Simulation summary

* low-density amorphous InGaZnO₄ (4.75 g/cm³), O atom (bonded to 2 In and 1 Ga; 3.50 Å from the defect) at an O vacancy holding one H (charge +1; as H on metal; the missing O was bonded to 2 In and 1 Ga; nearest metals Ga at 1.9 Å, In at 2.4 Å, In at 2.9 Å, Zn at 3.3 Å and Zn at 4.0 Å): r2SCAN (remark: such values missed their lab check; a learned potential made the glass) oxygen-17 quadrupolar coupling C_Q 5.03 MHz, quadrupole asymmetry parameter η 0.48
* reaction 4/3 RhAl(s) + RhCp(CO)2(g) → 2/3 Al2O3(s) + 7/3 Rh(s) + 23/4 C(s) + 5/4 CH4(g): RPBE//rev-vdW-DF2 (remark: this method missed its lab check, putting depositions too far uphill) reaction energy (electronic) -4.88 eV, Gibbs free energy change at 200 °C for gaseous reactants and products each at 1 bar -4.30 eV, Gibbs free energy change at 300 °C for gaseous reactants and products each at 1 bar -4.18 eV, Gibbs free energy change at 400 °C for gaseous reactants and products each at 1 bar -4.06 eV
* 4H-SiC(0001) covered with H, reaction H* → H(g) (desorption of a radical) at a surface Si atom, 0.98 nm² surface cell: RPBE//r2SCAN+rVV10 (remark: not checked against measurements) desorption energy 3.71 eV
* ZrSi (space group #63), Si–vacancy pair on the Zr sublattice: PBEsol + transition-state theory with r2SCAN vibrations (remark: the same calculation in r2SCAN missed its lab check on diffusion in compounds; a lower path may exist) log10 D_d ∥ b (defect diffusivity in cm²/s, T = 300 °C) -30.4
* alpha-quartz SiO₂ (space group #154), carbon dopant on a silicon site paired with an oxygen vacancy (CSi–VO), charge +2, atom: C with 3 O at 1.27 to 1.29 Å, part of the defect: r2SCAN ΔSCF (remark: such values missed their lab check; an unsure alignment) initial-state term of ΔE_B(C 1s) (reference: C on the Si site, defect charge 0) 1.77 eV
* coincidence interface of tetragonal MoSi2(110) with Ru(0001), 7:19 lattice match, 4.2° rotation, strains of 1.6% and 1.3% in Ru: r2SCAN+rVV10 (remark: the same calculation in r2SCAN missed its lab check; an idealized interface) interfacial work of adhesion 4.90 J m-2
* second intermediate formed during Si–N scission of the Si3N4 model cluster Si(NHSiH₃)₂(NH₂)-NHSiH₃ by HF₂⁻ in water, 3 further explicit waters, etchant at 1 mol/L, associative path; at this point: adduct: ωB97M-V/SMD//B3LYP-D4 WBI(Si–N_leaving) 0.55, net atomic charge of the silicon centre from intrinsic atomic orbitals 1.76 e, IAO charge on the leaving N -0.99 e, WBI of the newly formed Si–F bond 0.44
* gas-phase dissociative electron attachment e⁻ + SiF2(NMe2) → SiF2⁻ + NMe2: ωB97M-V//ωB97X-D3(BJ) (remark: not checked against measurements) thermochemical threshold at 0 K 1.66 eV
* gas-phase reaction TiBr → Ti + Br: a collision-limit estimate on r2SCAN-D4//PBE0-D3(BJ) (remark: not checked against measurements; a ground state's spin is unsure) log10 of the upper limit to the high-pressure-limit rate constant (s⁻¹) at 200 °C -32.8, log10 of the upper limit to the high-pressure-limit rate constant (s⁻¹) at 300 °C -24.5, log10 of the upper limit to the high-pressure-limit rate constant (s⁻¹) at 400 °C -18.7
* Co at the Σ13 (320)[001] symmetric tilt grain boundary in fcc Cu, one solute atom per 0.69 nm²: r2SCAN (remark: not checked against measurements) free surface segregation energy E_seg (bulk Cu substitutional reference, as-cleaved solute site, exothermic negative) 0.24 eV
* AlCl₃ adsorbed on Si₀.₅Ge₀.₅(100) with OH on the Si and H on the Ge of each dimer, on alternate sides of the row, molecular adsorption, coverage 0.82 nm⁻²: RPBE-D3//r2SCAN+rVV10 (remark: not checked against measurements; one random arrangement of the alloy) adsorption energy with respect to 1/2 Al₂Cl₆(g) -1.05 eV
* gas-phase dissociation Ru(allyl)Br(CO)3 → Ru(allyl)(CO)3 + Br: PBE0-D3(BJ)//ωB97X-D3(BJ) (remark: not checked against measurements) energy required to break the bond at T = 0 K 2.95 eV